{"formula": "NV", "sg": "P6_3mc", "xc": "r2SCAN", "remark": "doubtful: it includes the strain energy of another functional's geometry", "energy relative to the WC-type phase [meV atom⁻¹]": 385.3}
{"formula": "zinc-blende NbN", "sg": "F-43m", "xc": "PET-OMat-S (machine-learned potential)", "energy relative to the WC-type phase [meV atom⁻¹]": 433.6}
{"formula": "MoP", "sg": "Fm-3m", "xc": "PET-OMat-S (machine-learned potential)", "energy relative to the WC-type phase [meV atom⁻¹]": 682.1}
{"formula": "zincblende MoN", "xc": "rSCAN", "remark": "doubtful: it includes the strain energy of another functional's geometry", "energy relative to the WC-type phase [meV atom⁻¹]": 273.4}
{"formula": "zincblende CW", "xc": "PET-OMAD-S (machine-learned potential)", "energy relative to the WC-type phase [meV atom⁻¹]": 776.8}
{"formula": "NW", "sg": "P6_3mc", "xc": "PET-OMat-S (machine-learned potential)", "energy relative to the WC-type phase [meV atom⁻¹]": 36.91}
{"formula": "PW", "sg": "F-43m", "xc": "MACE-MPA-0 (machine-learned potential)", "energy relative to the WC-type phase [meV atom⁻¹]": 897.3}